DFT results

A (010) slab of Al₃PAs₂ (Cc, No. 9) (11.9 Å thick layer) was studied in PBEsol, where its E_vac − E_CBM equals 4.50 eV.

Within rev-vdW-DF2, a sheet of CoSBr (Pmmn) (2 layers) is found to have an average distance from each atom to its closest neighbor of 2.287 Å, a thickness d from the bottommost to the topmost atom of 13.35 Å and a mean interlayer distance of 7.931 Å.

A (111) slab of bcc niobium metal (6.6 Å thick layer) was studied in PBEsol (remark: doubtful: it includes the strain energy of another functional's geometry), where its specific surface energy equals 2.69 J m⁻². Experiment gives Nb (Im-3m) a mean surface energy of 2.1 J/m² (high temperature, near melting point).

Nb3B2 (P4/mbm) was studied in PBE, where its density of states within about 0.4 eV of the Fermi energy equals 0.323 states/eV per atom.

Within r2SCANh, Cd₆SeS₅ (Cm, No. 8) (remark: doubtful: it includes the strain energy of another functional's geometry) is found to have an enthalpy of mixing ΔH_mix from the F4̄3m end members CdSe and CdS of 2.413 meV/atom.

A neutral niobium antisite on the lithium site (next to 2 Cu, 2 Li, 6 Nb and 1 Zr) in LiZrNbCu (Pmm2, No. 25) (32-site supercell, all Δμ = 0 relative to the elemental phases) was studied in r²SCAN (remark: doubtful: it includes the strain energy of another functional's geometry), where its defect formation enthalpy ΔHf equals 0.24 eV.

A (010) slab of Al₆P₄SbAs (Cm, No. 8) (17.9 Å thick layer) was studied in HSE06@PBE, where its ionization energy equals 5.46 eV.

Within PBEsol, Ba₂CaF₆ (P3̄m1, No. 164) is found to have a theoretical Eg (direct) of 6.570 eV.

Within PBEsol+U, HfZrV₂S₈ (P1, No. 1) is found to have a net magnetic moment μ of 0.18 μB per atom.

A (112̄0) slab of NaAlSSe (R3m, No. 160) (16.2 Å thick layer) was studied in r²SCAN, where its theoretical Eg (direct) equals 2.520 eV.

SrZnAlSi₂ (P3m1, No. 156) was studied in PBE, where its theoretical E_gap equals 0.00 eV.

Within PET-MAD-S 1.6 (machine-learned potential), a sheet of α-GeSe (Pnma) (1 layer) (remark: doubtful: it includes the strain energy of another functional's geometry) is found to have a formation enthalpy of -0.12 eV per atom.